DFT results

Task: estimate the r2SCAN result for orthorhombic Bi2TiO5 (space group Cmc2_1, #36).
Answer: E_f -2.08 eV per atom